Simulation summary

r2SCAN+rVV10 predicts that the band of the Zr-O stretch of OH bonded to Zr (mixed with the bend of OH bonded to Zr; 2 modes per cell) at the reacting site before the step Zr-O-H* + HfCl4 → Zr-O-HfCl3* + HCl (earlier: ZrCl4 binds at O-H and loses Cl as HCl, then H2O replaces the grafted group's Cl with OH, releasing HCl (three times)) on α-cristobalite SiO2(101) slab bearing 4.9 single silanols (≡Si-OH) per square nanometer of surface (supercell cross-section 1.6 nm²) (remark: such values missed their lab check in r2SCAN+rVV10; less sure, as it couples to atoms that were held) has a harmonic wavenumber of the lowest mode in the band of 530 1/cm, a position of the band's highest-lying mode in the harmonic approximation of 550 1/cm, a vibrational wavenumber (harmonic, probing field normal to the surface) of 530 1/cm and a harmonic wavenumber for an electric field parallel to the surface of 548 1/cm.
r2SCAN+rVV10 predicts that the band of the umbrella of CH3 bonded to N (mixed with the antisymmetric deformation of CH3 bonded to N; 2 modes per cell) at the reacting site before the step NMe2* → NMe* + CH3* (earlier: NMe2 is adsorbed alone) on clean (0001) surface of ruthenium (supercell cross-section 1.0 nm²) (remark: such values missed their lab check in r2SCAN+rVV10) has a harmonic wavenumber of the lowest mode in the band of 1423 1/cm and a position of the band's highest-lying mode in the harmonic approximation of 1449 1/cm.